* Ge-substituted AlN (P63mc, Al-site dopant fraction 2.78%, dopant concentration 1.3×10²¹ cm⁻³), periodic array of neutral dopants, at the undoped r2SCAN lattice: r2SCAN meta-GGA (remark: not checked against measurements) mean linear lattice strain if the cell were freed 0.275 %, lattice strain along c if the cell were freed 0.569 %, lattice strain perpendicular to c if the cell were freed 0.128 %, linear lattice strain per dopant density 2.06 Å³, computed change in the band gap from the dopants' lattice strain alone -0.052 eV
* Te-substituted 2H-WS<sub>2</sub> (P63/mmc, 6.25% of the S sublattice, 2.3×10²¹ dopants/cm³), bulk layered crystal, periodic array of neutral dopants, at the undoped r2SCAN+rVV10 lattice: r²SCAN+rVV10 (remark: not checked against measurements) mean linear lattice strain if the cell were freed 1.175 %, lattice strain along c if the cell were freed 2.432 %, lattice strain perpendicular to c if the cell were freed 0.547 %, linear lattice strain per dopant density 5.11 Å³, computed change in the band gap from the dopants' lattice strain alone 0.120 eV
* crystalline GaP (F-43m) containing 6.25 S_P impurities per hundred P sites (1.5×10²¹ cm⁻³), periodic array of neutral dopants, at the undoped r2SCAN lattice: r2SCAN meta-GGA (remark: not checked against measurements; rough, as the carriers share unlike valleys) mean linear lattice strain if the cell were freed 0.035 %, linear lattice strain per dopant density 0.23 Å³, computed change in the band gap from the dopants' lattice strain alone 0.002 eV
* F-43m InSb host with bismuth incorporated at 1.56% of the antimony lattice positions (2.3×10²⁰ cm⁻³), periodic array of neutral dopants, at the undoped r2SCAN+rVV10 lattice: r2SCAN meta-GGA (remark: not checked against measurements) mean linear lattice strain if the cell were freed 0.048 %, linear lattice strain per dopant density 2.14 Å³, computed change in the band gap from the dopants' lattice strain alone -0.009 eV